DFT results

Experiment gives ZnGeN2 (Pna21) a band gap of 3.4 eV (direct). When orthorhombic ZnGeN2 (spin polarisation off) is calculated with r2SCAN, the computed band gap is 2.30 eV.
When CdAl4As4S in R3m is calculated with the study of doping limits (r²SCAN, against HSE06's band edges), the n-type doping limit below the conduction-band bottom is 0.56 eV and the p-type doping limit above the valence-band top is 0.46 eV.
When Sr16RuSi7O32 in P1 is calculated with r²SCAN0, the formation energy is -3.18 eV/atom.
We ran r2SCAN on the (100) surface of CoGeAs in P21/c and found that its adsorption energy of whole N2 in r2SCAN is -0.65 eV.
We ran r2SCAN on Mo2O3 in R-3c and found that its shear modulus is 169 GPa and its Young's modulus is 426 GPa.
We ran r²SCAN (on a learned potential's structures, which DFT didn't relax again where its forces were small, with any size correction from that potential's own relaxations) on Gd3FeO6 in Cmc21 and found that its migration barrier for interstitial Cu along the easiest path is 0.442 eV.
When SrZrSe3 in Pnma is calculated with the Wannier-Mott model (on r²SCAN's masses and permittivity), the binding energy of the exciton by the Wannier-Mott model is 0.066 eV and the radius of the exciton by the Wannier-Mott model is 11.8 Å.
When the (112) surface of paramelaconite (Cu4O3) is calculated with RPBE, the adsorption energy of whole O2 in RPBE is -0.64 eV.
When Dy6WO12 in R-3 is calculated with r²SCAN+rVV10, the density is 8.84 g/cm³ and the energy above competing phases is -24 meV/atom.
We ran the study of a molecule's splitting in DFT (r²SCAN, on a path from the gas that only a learned potential relaxed) on the (010) surface of Sm3Pd2Ge3 in Cmcm (remark: on (010)) and found that its barrier to splitting gaseous H2S in r2SCAN is 0.00 eV.
When alpha-Mg2V2O7 is calculated with DD-RSH-CAM, the computed excess of the least direct gap over the band gap by DD-RSH-CAM is 0.02 eV.
When K3BiAs6Se12 in P-3 is calculated with r2SCAN, the electronic permittivity by r2SCAN is 7.52.
We ran r2SCAN on Sc5GeS5 in C2/m and found that its formation energy is -1.98 eV/atom.
When the (211) surface of Sr2Cu3Sn5 in Ibam is calculated with r2SCAN, the work function is 3.84 eV.
When the (101) surface of ScTiN2 in C2/m is calculated with r2SCAN, the surface energy is 1.45 J/m2.
We ran r2SCAN on the (001) surface of Mg4Ag3Tl in P4/mmm and found that its work function is 4.02 eV.
We ran r2SCAN on LaGdO2 in R-3m and found that its formation energy is -3.07 eV/atom.
We ran r2SCAN on Os2BeGa in Fm-3m (spin polarisation off) and found that its computed band gap is 0.00 eV.
We ran r²SCAN+rVV10 on SrGdBi in P4/nmm and found that its bulk modulus is 39 GPa.
We ran HSE06 on Sc3GaO6 in Ia-3 (carriers: electrons) and found that its least vertical distance from the electrons' band to the next, near its edge, in HSE06, up to 5 eV is 1.33 eV.
When RhSi31B16P16 in C2 is calculated with HSE06, the computed band gap is 0.38 eV.
When CsUVO6 in P21/c is calculated with r2SCAN, the net magnetic moment is 0.00 μB/atom.
We ran r2SCAN on the (010) surface of Ho2Ni2Pb in Cmmm and found that its adsorption energy of F by r2SCAN is -2.745 eV.
We ran r2SCAN on Sc2NbN3 in I4/mmm and found that its net magnetic moment is 0.00 μB/atom.
When Cs3GeTe3 in C2/c is calculated with r²SCAN+rVV10, the net magnetic moment is 0.00 μB/atom.
We ran HSE06 with spin-orbit coupling on Ba2Sn(AsO4)2 in R-3m and found that its excess of the least direct gap over the band gap by HSE06 with spin-orbit coupling is 0.20 eV and its narrowing of HSE06's band gap by spin-orbit coupling is 0.04 eV.
When Ag0.5In0.5ZnS2 (alloy) is measured, the optical gap is 1.95 eV (solid solution of ZnS and AgInS2). We ran HSE06 on AgZn2InS4 in I-4 and found that its computed band gap is 2.14 eV.
We ran r²SCAN+rVV10 on HfZrTc2 in Fm-3m and found that its volume is 17.2 Å³/atom.
When the (0001) surface of BiAlTeO6 in P312 is calculated with r²SCAN+rVV10, the semilocal electron affinity is 2.15 eV and the semilocal ionisation energy is 5.24 eV.
When Pb31VSe32 in Pm-3m is calculated with LDA, the bulk modulus is 59 GPa.
We ran r2SCAN on the (001) surface of Fe4Ga13 in C2/m and found that its surface energy is 0.94 J/m2.
We ran the study of adsorption in HSE06 (starting from r²SCAN+rVV10's structures) on the (110) surface of AgHg2BSe4 in I-4 (slab: large) and found that its adsorption energy of H2O by HSE06 is -0.40 eV.